Calculations on the orthorhombic ordered Mg0.5Hg0.5Te (100) surface (Pmn21) (9.2 Å thick film) with HISS+SOC yield a calculated band-gap energy of 2.26 eV.
With r2SCAN+rVV10, we obtain for manganese at the bismuth position (Mn_Bi) in hexagonal Bi2Ge3O9 (P63/m) (1 out of 4) a substitution energy of -0.12 eV.
With MACE-MPA-0+D3(BJ) (machine-learned potential), we obtain for tetragonal Hf2Pt2AlSb (I-42d) an incompressibility of 162 GPa.
Calculations on Sr2LaLuF10 (C2) with SevenNet-0 (machine-learned potential) yield a formation energy per atom of -4.02 eV/atom.
Calculations on the orthorhombic TlCdSb (010) surface (Pnma) (9.9 Å thick film) with r2SCAN+SOC yield an E_vac − E_VBM of 4.25 eV.
With r²SCAN, we obtain for aluminum at the zinc position (Al_Zn) in monoclinic Zn2SiO5 (Cm) (1 out of 8) a substitution energy of -3.94 eV.
With MS0, we obtain for the monoclinic Nb2Se (100) surface (C2/m) (20.8 Å thick film) (remark: doubtful: it includes the strain energy of another functional's geometry) an E_surf of 0.96 J m-2.
Calculations on cubic HfFe5 (F-43m) with rVV10 yield a calculated band-gap energy of 0.00 eV.
With GGA-PBEsol, we obtain for tetragonal La4AgIn (P4/mmm) an atomic volume of 29.3 Å³/atom.
Calculations on TaAu4 (C2/m) with HSE06 yield a density of states within about 0.4 eV of the Fermi energy of 0.503 states/eV per atom.
With PET-OMat-S (machine-learned potential), we obtain for tetragonal Ni18Al4GaSi (I4/mmm) an atomic volume of 11.2 Å³/atom.
With GGA-PBEsol, we obtain for a neutral niobium vacancy (V_Nb) (site 1 of 3) in triclinic ordered Ta0.5Nb1.5O5 (P1) (28-atom simulation cell, with respect to the elemental phases) (remark: doubtful: it relaxed to a cell whose proportions differ from the given one's by over 8%) an E_f of 12.33 eV.
Calculations on a neutral gallium antisite on the indium site (Ga_In) (site 4 of 5) in trigonal In5GaTeSe5 (P3m1) (calculated in a cell of 36 atoms) with r2SCAN+D3(BJ) yield an average displacement of first-nearest-neighbor atoms away from the defect site of -0.155 Å and a max. displacement of host atoms of 0.169 Å.
Calculations on the monoclinic CaV3O8 (110) surface (C2/m) (9.3 Å thick film) with vdW-DF2 (remark: doubtful: it includes the strain energy of another functional's geometry) yield an E_surf of 1.03 J m-2.
Calculations on the hexagonal TiCo6Si6 (10-11) surface (P6/mmm) (10.9 Å thick film) with GGA-PBEsol yield a density of states within about 0.2 eV of the Fermi energy of 0.682 states/eV per atom and a maximum site-projected spin moment of 0.000 μ_B.
With r2SCAN+rVV10, we obtain for nickel at the copper position (Ni_Cu) in L12 AuCu3 (1 out of 24) a density of states within about 0.4 eV of the Fermi energy of 0.303 states/eV per atom.
Calculations on a neutral Mg vacancy in Mg2Pt5Cu (I4/mmm) (32-atom cell, from the pure elements) with HSE06 (remark: doubtful: it includes the strain energy of another functional's geometry) yield an E_f of 3.56 eV.
With PET-OMat-S (machine-learned potential), we obtain for ruthenium at the rhodium position (Ru_Rh) in trigonal Ti3IrRhIn3 (P3) (1 out of 6) a substitution energy of 0.54 eV.
Calculations on the orthorhombic Zr2TiN (100) surface (Immm) (9.9 Å thick film) with r²SCAN yield an E_surf of 2.35 J m-2.
With GGA-PBEsol, we obtain for Ir substituting for Sr in cubic perovskite SrFeO3 (Pm-3m) (1 in 8) a substitution energy of 8.39 eV.
Calculations on the rhombohedral HgZn2S3 (11-20) surface (R3m) (7.8 Å thick film) with r²SCAN yield a calculated smallest direct gap of 2.095 eV.
With MGGAC, we obtain for a film, in (110) orientation, of RhCu4Al5 (~9 Å thick ({310} of the parent cubic lattice), outermost Cu replaced by Co) (remark: doubtful) a magnetization M of 0.14 μ_B/atom.
With LDA, we obtain for the (100) surface of Ge2Te2S (Cmc21) (7.7 Å film) (remark: doubtful: it includes the strain energy of another functional's geometry) an E_surf of 0.40 J m-2.
With DD-RSH-CAM+SOC, we obtain for a neutral lanthanum antisite on the gold site (La_Au) in orthorhombic LaAuOS (Cmme) (calculated in a cell of 32 atoms) a calculated largest eigenvalue gap in the neighborhood of the Fermi level of 1.005 eV and a calculated electronic gap between occupied and empty levels of 1.005 eV.
Calculations on rhombohedral KCd4As3 (R-3m) with MS-PBEl yield a density of states within about 0.4 eV of the Fermi energy of 0.074 states/eV per atom.
Calculations on a neutral titanium vacancy (V_Ti) (site 1 of 5) in tetragonal Ti12AgIn3 (P4/mmm) (calculated in a cell of 32 atoms) with r²SCAN yield an average displacement of first-nearest-neighbor atoms away from the defect site of -0.032 Å and a max. displacement of host atoms of 0.160 Å.
With HISS, we obtain for the tetragonal Ba2Y2Ge2O (100) surface (I4/mmm) (11.6 Å thick film) a calculated band-gap energy of 0.00 eV.
With HSE06, we obtain for a neutral selenium vacancy (V_Se) (site 2 of 7) in monoclinic TaW3SSe7 (Pm) (24-atom simulation cell, with respect to the elemental phases) (remark: doubtful: it includes the strain energy of another functional's geometry) an E_f of 3.04 eV.
With r2SCAN+D3(BJ)-ATM, we obtain for arsenic at the sulfur position (As_S) in rhombohedral KScS2 (R-3m) (1 out of 14) a M_tot per cell of 1 μ_B and a maximum site-projected spin moment of 0.409 μ_B.
Calculations on the trigonal Co2AgAl (11-20) surface (P3m1) (4.0 Å thick film) with EAM (force field) yield an E_surf of 1.52 J m-2.
Calculations on a sheet of Re2SSeTe2 (P-1) (1 layer) with r²SCAN yield an electron affinity of 3.95 eV.
Calculations on the tetragonal Mo4Rh5Zn (110) surface (P4/mmm) (3.9 Å thick film) with HSEsol (remark: doubtful: it includes the strain energy of another functional's geometry) yield an E_surf of 2.91 J m-2.